Calculated properties

The point defect S_N (site 1 of 2) in CoSb2-type IrN2 (1/32 substitution) was studied in DFT-PBEsol, where its substitution energy equals 0.72 eV.
Within DFT-r2SCAN, the point defect V_N⁰ (site 3 of 3) in W7MoN8 (space group P2) (32-site supercell) is found to have a density of states within about 0.4 eV of the Fermi level of 0.446 states/eV per atom.
Ti2Pt9In (space group P4/mmm) was studied in DFT-r2SCAN, where its volume equals 15.5 Å³/atom.
The (100) surface of Ta2Si (space group I4/mcm) (15.3 Å film) was studied in TM, where its work function equals 3.93 eV.
Hf4AuGeN2 (space group P-6m2) was studied in DFT (LDA), where its density of states within about 0.2 eV of the Fermi level equals 0.365 states/eV per atom.
CdZn4Te5 (space group Cm) was studied in DFT-PBEsol (remark: without LO-TO splitting), where its highest zone-center phonon frequency equals 186 cm-1.
The (010) face of Y2NiGe6 (space group Amm2) (film 5.9 angstroms in thickness) was studied in DFT-HSE06 (remark: doubtful: it includes the strain energy of another functional's geometry), where its surface energy equals 1.19 J/m2.
The (11-20) face of BaPd2Au (space group R-3m) (film 9.2 angstroms in thickness) was studied in DFT-HSE06, where its work function equals 3.42 eV.